Task: estimate the rev-vdW-DF2 result for bilayer HfSe2 in antiparallel alignment as it slides from the AbC AcB to the AbC BaC configuration (sites lettered from the bottom, anions in capitals) (remark: not checked against measurements; sensitive to the choice of valence shells).
Answer: interlayer binding energy 18.50 meV/Å^2, E_barrier for interlayer sliding 13.09 meV per unit cell, area-normalised energy barrier to interlayer sliding 1.084 meV/Å^2 and maximum lateral force per unit area during interlayer sliding 254 MPa

Q: What does DFT (r2SCAN) give for the coincidence interface of Ru(0001) with β-Si3N4(0001) (matched at 25:3 surface cells, rotated by 30°, Si3N4 strained by 2.6% and 2.6%) (remark: an idealized interface)?
A: The lowest formation energy of an interfacial Ru vacancy (against bulk Ru) is 1.03 eV and the lowest formation energy of an interfacial Ru interstitial (against bulk Ru) is 1.79 eV.

Q: What does LAK on r²SCAN geometries give for an In atom (bonded to 5 O; 2.74 Å from the defect) at interstitial H (charge -1; as a hydroxyl; nearest metals Ga at 2.3 Å, In at 2.4 Å, In at 2.6 Å, Zn at 2.7 Å and In at 2.7 Å) in amorphous 4:1:1 indium-gallium-zinc oxide (remark: such values missed their lab check, which had only other elements; a learned potential made the glass; metals trap two of the electrons, and in HSE06 such forms are almost never as stable as charge +1)?
A: The C_Q (e²qQ/h) of ¹¹⁵In is -200 MHz.

Task: estimate the DFT (r2SCAN) result for the Σ7 (41-50)[0001] symmetric tilt grain boundary in hcp Zr (remark: r2SCAN puts another bulk phase lower; a lower structure may exist; may depend on the cell's size; the boundary is a wide layer).
Answer: minimum Zr-Zr separation 2.86 Å

Q: What does B2GP-PLYP-D3(BJ)//ωB97X-D3(BJ) give for gaseous CrMe (name: methylchromium) (remark: not checked against measurements; spin-contaminated)?
A: The vertical electron affinity is 0.39 eV, the adiabatic electron affinity Eea is 0.42 eV and the vertical detachment energy of the anion is 0.41 eV.

Task: estimate the PBEsol on HSE06 geometries result for Sn on Zn's site next to a vacancy of Zn in wurtzite ZnO (P63mc) (charge +1, spin 1/2, about C1 symmetry, nucleus: Zn with 4 O at 1.93 to 2.00 Å, 2.0 Å from the atom with the most spin).
Answer: CQ(⁶⁷Zn) 12.7 MHz and site spin magnetisation (Voronoi-cell integration) 0.014 electrons

Task: estimate the r²SCAN + Boltzmann transport with a constant mean free path result for ScRuP (P-62m) (r2SCAN structure) (remark: not checked against measurements).
Answer: Δρ⊥/ρ0 (orbital, averaged over three axes, Bλ = 100 T·nm) 0.45 %, Δρ⊥/ρ0 (orbital, averaged over three axes, Bλ = 1000 T·nm) 31 %, longitudinal orbital magnetoresistance Δρ/ρ at Bℓ = 100 T nm, averaged over three axes 0.32 % and longitudinal orbital magnetoresistance Δρ/ρ at Bℓ = 1000 T nm, averaged over three axes 17 %

Q: What does LC-ωPBE-D3(BJ)/SMD//B3LYP-D4 give for NH3-mediated Ga–N bond scission in the GaN model cluster Ga(OH)2(H2O)-NHGa(OH)2(H2O) in water (3 further explicit waters, etchant at 1 mol/L, a path on which the metal first binds the new group) (remark: this method missed its lab check; includes the metal's uptake of water; the metal may hold too few waters; forms with a further bridge, which can be much lower, were left out)?
A: The reactant-complex free energy at 25 °C, referenced to the free reactants is -20.5 kJ/mol, the ΔG_TS1 relative to the sum of the isolated reactants (Ga–N bond making, T = 25 °C) is 22.8 kJ/mol, the ΔG of the intermediate vs. separated reactants (bond intact, new ligand other than H2O on the metal, 25 °C) is -16.4 kJ/mol, the Gibbs free energy of TS2 (Ga–N bond cleavage) relative to the separated reactants at 25 °C is 43.9 kJ/mol and the ΔG(separated reactants → product complex) at 25 °C is -30.7 kJ/mol.

Task: estimate the B2GP-PLYP-D3(BJ)//ωB97X-D3(BJ) result for the gas-phase dissociative electron attachment e⁻ + GaMe(NH2)2 → Ga(NH2)2⁻ + CH3 (remark: not checked against measurements).
Answer: thermodynamic threshold energy at 0 K 1.91 eV

Q: What does ωB97M(2)//PBE0-D3(BJ) give for the gas-phase reaction Si(vinyl)(NMe2)3 → SiH(NMe2)3 + C2H2 (remark: not checked against measurements)?
A: The ΔH‡ (298 K), one step is 369.4 kJ/mol.

Q: What does r²SCAN-D4//ωB97X-D3(BJ) give for dissociative ionization of gas-phase SiH(OH) by electron impact to give Si(OH)⁺ + H + 2e⁻ (remark: not checked against measurements)?
A: The thermodynamic threshold energy at 0 K is 9.82 eV.

Task: estimate the ωB97M-V//ωB97X-D3(BJ) result for the gas-phase ion-pair formation e⁻ + RuF2(CO)2 → RuF2(CO)⁻ + CO⁺ + e⁻ (remark: not checked against measurements; a ground state's spin is unsure).
Answer: thermodynamic threshold energy at 0 K 12.61 eV

Task: estimate the LAK result for delta-Pd2Al3 (r2SCAN structure).
Answer: ρ₀λ product along a (constant mean free path approximation) 13.2 ×10⁻¹⁶ Ω m², ρλ along the c axis at constant λ 20.1 ×10⁻¹⁶ Ω m² and ρλ product (constant mean free path, from the direction-averaged conductivity) 14.9 ×10⁻¹⁶ Ω m²

Task: estimate the DFT (r2SCAN) result for slip by [10-1] on (010) in TiSi2 (Cmcm) (between atomic planes 1.58 Å apart, axes a < c < b) (remark: not checked against measurements).
Answer: unstable stacking fault energy γ_usf with in-plane relaxation also allowed 1794 mJ/m² and normalised shear displacement at the peak of the γ-line, relaxed laterally and along the normal 0.75

Task: estimate the DFT (LDA) result for rutile TiO2 ((101) film clamped to the lattice of MoO2, space group P1, the ideal rutile cell's axes, single domain at 0 K and fixed strain) (remark: the same calculation in r2SCAN+rVV10 missed its lab check; undoped rutile TiO2 comes out much too soft).
Answer: smallest principal component of the static permittivity tensor 82.4, second-largest principal static dielectric constant 125 and largest eigenvalue of the static dielectric tensor 276

Task: estimate the RPBE on rescaled rev-vdW-DF2 geometries result for Ge in place of one Ni atom 0.3 Å below the Ni/Si-terminated NiSi(111) surface (axes b < a < c) (remark: the same calculation in rev-vdW-DF2 missed its lab check on pure metals).
Answer: substitution energy of Ge for Ni relative to solid Ge and ferromagnetic bulk Ni 1.08 eV and E_segr from a like site at 4.0 Å depth to this site (negative if exothermic) -1.79 eV